First-principles data

Sn5Ir6B2 in P-62m, crystal structure from r2SCAN
functional: r2SCAN meta-GGA
product ρλ of resistivity and mean free path (constant mean free path, along a): 37.2 ×10⁻¹⁶ Ω m²
product ρλ of resistivity and mean free path (constant mean free path, along c): 19.9 ×10⁻¹⁶ Ω m²
product ρλ of resistivity and mean free path (constant mean free path, from the conductivity's mean over directions): 28.8 ×10⁻¹⁶ Ω m²

P-doped amorphous SiO2 (PSG) with eight Si atoms for every P atom (simulation cell Si32P4O74), reaction P-O + NH3 → P-NH2 + H-O of one molecule with one P-O bond, at a representative 1.55 Å P–O bond, attacked P coordinated by 4 O, leaving O by 1 P and 1 Si, P–O–Si angle 147°
functional: PBE0-D3(BJ) on r2SCAN+rVV10 geometries
remark: not checked against measurements; the glass is a bond-switching model
energy of the molecule beside the bond before it reacts (relative to the free gas and the empty glass): -0.31 eV

reaction Ru(cymene)(tmm)(g) + 38 O3(g) → Ru(s) + 14 CO2(g) + 38 O2(g) + 10 H2O(g), cymene: p-cymene, tmm: trimethylenemethane
functional: rev-vdW-DF2
remark: this method missed its lab check, putting depositions too far uphill
electronic reaction energy: -128.65 eV
reaction free energy with each gas at 1 bar (200 °C): -143.96 eV
reaction free energy with each gas at 1 bar (300 °C): -147.29 eV
reaction free energy with each gas at 1 bar (400 °C): -150.53 eV

otherwise H-saturated Ge(001)(2×1), reaction SiHCl3(g) → SiHCl2* + Cl* (dissociative adsorption) at the two atoms of one dimer (bare Ge and bare Ge), in-plane supercell area 2.56 nm²
functional: HSE06-D3(BJ)//r2SCAN+rVV10
remark: not checked against measurements
adsorption energy before reaction (negative if bound): -0.52 eV
reaction energy (from the separated reactants to the product): -1.86 eV

beta-Ga2O3 in C2/m, N on O's site next to N on O's site, charge -1, spin 1/2, on the O site with 3 Ga at a mean 1.87 Å and the O site with 3 Ga at a mean 1.87 Å, about C2h symmetry, nucleus: O with 3 Ga at 1.86 to 1.94 Å, 3.07 Å from the atom with the most spin, mean of 4 alike
functional: r2SCAN on HSE06 geometries
remark: this charge is never the stable one; in a test radical the isotropic part was over 25% off the all-electron value
isotropic ¹⁷O hyperfine coupling a: -1.78 MHz
axial ¹⁷O hyperfine coupling b (A∥ = a + 2b): -1.22 MHz

gaseous MgCl(SMe), name: chloro(methanethiolato)magnesium
functional: binary-encounter-Bethe (BEB) theory on Hartree-Fock orbitals with an ωB97M-V threshold
remark: not checked against measurements
total electron-impact ionization cross section at 70 eV: 12.6 Å²
total electron-impact ionization cross section at 100 eV: 11.8 Å²
total electron-impact ionization cross section at 200 eV: 8.85 Å²
total electron-impact ionization cross section at 500 eV: 4.97 Å²
total electron-impact ionization cross section at 1000 eV: 2.95 Å²

interstitial Mo atom in amorphous hydrogenated silicon nitride, a-SiN:H, containing 20 at.% H, q = +2 e, Fermi level in mid-gap, arithmetic mean over the global-minimum sites of the cells
functional: r2SCAN+rVV10 on r2SCAN geometries
remark: not checked against measurements; the glass is a bond-switching model; the glass settled further in some cells
solution energy (against bulk Mo): 4.21 eV
solution energy (against a free Mo atom): -1.78 eV

gas-phase dissociative electron attachment e⁻ + ZnEt(iPr) → Zn(iPr) + C2H5⁻
functional: ωB97M-V//ωB97X-D3(BJ)
remark: not checked against measurements
thermochemical threshold energy at 0 K: 2.98 eV